DFT results

Q: What does DFT-r2SCAN give for AlTiGeN (P$\bar{6}$m2) (-3% biaxial strain parallel to (0001)) (remark: doubtful: the k-mesh, or the interpolation on it, may be too coarse)?
A: The N(E) within ~0.2 eV of E$_{F}$ is 0.299 states/eV per atom.

Q: What does DFT-PBEsol give for TaNbC2 (R-3m)?
A: The N(E) within ~0.2 eV of E$_{F}$ is 0.341 states/eV per atom, the average Fermi velocity is 7.476 10⁵ m/s, the unscreened plasma energy averaged over polarisation directions is 7.297 eV, the intraband plasma frequency ω$_{p}$ (E ∥ ab) is 7.486 eV, the bare c-axis plasma frequency ω$_{p}$,c is 6.902 eV and the orientationally averaged ρλ figure of merit is 7.749 10⁻¹⁶ Ω m².

Task: estimate the DFT-PBEsol result for C15 ZrFe$_{2}$ (Fd$\bar{3}$m) (remark: doubtful).
Answer: N(E) within ~0.2 eV of E$_{F}$ 0.848 states/eV per atom

Task: estimate the rev-vdW-DF2 result for CrNbSe$_{4}$ (P$\bar{6}$m2) (remark: doubtful).
Answer: N(E) within ~0.2 eV of E$_{F}$ 0.502 states/eV per atom

Q: What does r2SCAN+rVV10 give for Ag2CoGeO4 (P-3m1)?
A: The N(E) within ~0.2 eV of E$_{F}$ is 0.303 states/eV per atom.

Task: estimate the DFT-PBEsol result for Al$_{4}$AsSb$_{3}$ (Cmmm).
Answer: N(E) within ~0.2 eV of E$_{F}$ 0.454 states/eV per atom

Q: What does rev-vdW-DF2 give for HfPtSe4 (P-3m1)?
A: The N(E) within ~0.2 eV of E$_{F}$ is 0.105 states/eV per atom.

Task: estimate the TPSS result for Ge5Si2C (P3m1) (+3% uniaxial strain along [11-20]).
Answer: N(E) within ~0.2 eV of E$_{F}$ 0.074 states/eV per atom

Q: What does DFT-PBE give for In$_{2}$BAs$_{3}$ (P3m1) (+2% biaxial strain parallel to (0001))?
A: The N(E) within ~0.2 eV of E$_{F}$ is 0.071 states/eV per atom, the elastic strain energy is 6.117 meV/atom and the avg. in-plane stress (+ = tension) is 2.002 GPa.

Task: estimate the DFT-PBE result for AuAgZn$_{2}$ (Fm$\bar{3}$m) (+0.8% biaxial strain parallel to (001)).
Answer: N(E) within ~0.2 eV of E$_{F}$ 0.234 states/eV per atom, average Fermi velocity 14.35 10⁵ m/s and avg. in-plane stress (+ = tension) -0.199 GPa

Task: estimate the DFT-PBE result for PdZnAl$_{4}$ (I422) (+1.2% biaxial strain parallel to (100)).
Answer: N(E) within ~0.2 eV of E$_{F}$ 0.369 states/eV per atom, elastic strain energy 1.729 meV/atom and avg. in-plane stress (+ = tension) 1.199 GPa

Task: estimate the DFT-PBEsol result for Hg$_{3}$Sb$_{2}$ (Pn$\bar{3}$m) (remark: doubtful).
Answer: N(E) within ~0.2 eV of E$_{F}$ 0.448 states/eV per atom